DFT results

SrSn4 (I4/mmm) was studied in rev-vdW-DF2 (remark: doubtful: it includes the strain energy of another functional's geometry), where its E_form equals -0.21 eV atom⁻¹.